Computed values

DFT-r2SCAN predicts that Zn₄Cu₃Pd [I4/mmm] has a C11 of 195 GPa, a C12 of 88.4 GPa, a C13 of 134 GPa, a C33 of 152 GPa, a C44 of 95.3 GPa and a C66 of 42.1 GPa.

r2SCAN+U gives TaTiCrO₆ [P4₂nm] a C11 of 300 GPa, a C12 of 206 GPa, a C13 of 161 GPa, a C33 of 482 GPa, a C44 of 120 GPa and a C66 of 220 GPa.

DFT-r2SCAN predicts that Y2Pd3Al9 [C2/c] has a C11 of 221 GPa, a C12 of 73.9 GPa, a C13 of 62.4 GPa, a C22 of 225 GPa, a C23 of 57.4 GPa and a C33 of 184 GPa.

DFT-r2SCAN gives AlGaMn₄ [P1̄] a C44 of 68.7 GPa, a C55 of 33.7 GPa, a C66 of 91.5 GPa, a C14 of 6.2 GPa, a C15 of -25.0 GPa and a C16 of -2.1 GPa.

DFT-r2SCAN predicts that Os₄NdP₁₂ skutterudite has a C11 of 347 GPa, a C12 of 108 GPa and a C44 of 121 GPa.

DFT-r2SCAN predicts that PtLaGe [I4₁md] has a C11 of 151 GPa, a C12 of 71.0 GPa, a C13 of 90.1 GPa, a C33 of 183 GPa, a C44 of 27.9 GPa and a C66 of 33.1 GPa.

DFT-r2SCAN gives PdLa₂Ge [P2₁/m] a C44 of 30.3 GPa, a C55 of 18.6 GPa, a C66 of 34.0 GPa, a C15 of -1.4 GPa, a C25 of -6.5 GPa and a C35 of -12.8 GPa.

r2SCAN+U gives Ga₂CoGeO₆ [C2/c] a C11 of 308 GPa, a C12 of 109 GPa, a C13 of 129 GPa, a C22 of 295 GPa, a C23 of 135 GPa and a C33 of 344 GPa.